{"formula": "Ti₂MnRu", "sg": "Fm3̄m", "xc": "WC", "density of states N(E) averaged over approximately EF ± 0.2 eV [states/eV per atom]": 0.756, "⟨vF⟩ [10⁵ m/s]": 3.963, "spin polarisation near the Fermi level [%]": -28.67, "largest atomic spin magnetic moment [Bohr magnetons]": 0.519}
{"formula": "ZrCuSi2", "sg": "P4/nmm", "case": "on the lattice of ZrCuGe2", "xc": "LDA", "density of states N(E) averaged over approximately EF ± 0.2 eV [states/eV per atom]": 0.423}
{"formula": "Ta₄NbN₅", "sg": "P6̄m2", "xc": "LDA", "density of states N(E) averaged over approximately EF ± 0.2 eV [states/eV per atom]": 0.050}
{"formula": "CeCuOSe", "sg": "P4/nmm", "xc": "LDA", "density of states N(E) averaged over approximately EF ± 0.2 eV [states/eV per atom]": 1.716, "spin polarisation near the Fermi level [%]": 93.46, "largest atomic spin magnetic moment [Bohr magnetons]": 0.879}
{"formula": "CsCl-type ZnMn", "xc": "r2SCAN+SOC", "density of states N(E) averaged over approximately EF ± 0.2 eV [states/eV per atom]": 0.483, "largest atomic spin magnetic moment [Bohr magnetons]": 3.821, "largest single-atom μ_orb (magnitude) [Bohr magnetons]": 0.002, "measured": "Mn0.50Zn0.50 (alloy, β1, CsCl type, Pm-3m): ordered moment 3.4 μB (for Mn, canted, total Mn moment, neutron diffraction)"}
{"formula": "Sc₃SeP₂", "sg": "Immm", "xc": "r2SCAN", "density of states N(E) averaged over approximately EF ± 0.2 eV [states/eV per atom]": 0.289}
{"formula": "Mg₅Zn", "sg": "R32", "xc": "HSE06", "density of states N(E) averaged over approximately EF ± 0.2 eV [states/eV per atom]": 0.306}
{"formula": "AgCu5", "sg": "P4/mmm", "case": "+1.5% uniaxial strain along [110]", "xc": "LDA", "density of states N(E) averaged over approximately EF ± 0.2 eV [states/eV per atom]": 0.290, "energy relative to the unstrained structure [meV per atom]": 0.938, "σ_uniaxial (tensile > 0) [GPa]": 1.241}
{"formula": "LiO8", "sg": "Cm", "xc": "LDA", "density of states N(E) averaged over approximately EF ± 0.2 eV [states/eV per atom]": 0.252}
{"formula": "Ta₂In", "sg": "I4/mmm", "case": "in the V₂In lattice", "xc": "LDA", "density of states N(E) averaged over approximately EF ± 0.2 eV [states/eV per atom]": 0.633, "⟨vF⟩ [10⁵ m/s]": 4.196}
{"formula": "SrLaAgIn", "sg": "F4̄3m", "xc": "r2SCAN-L", "density of states N(E) averaged over approximately EF ± 0.2 eV [states/eV per atom]": 0.756, "⟨vF⟩ [10⁵ m/s]": 3.911}
{"formula": "Zr2AuZn", "sg": "P4mm", "xc": "PBEsol", "density of states N(E) averaged over approximately EF ± 0.2 eV [states/eV per atom]": 0.404, "⟨vF⟩ [10⁵ m/s]": 4.853, "isotropic shear modulus μ (Hill approximation) [GPa]": 43.03, "VRH Young's modulus [GPa]": 116.1, "elastic constant C11 [GPa]": 159.5, "elastic constant C12 [GPa]": 109.7}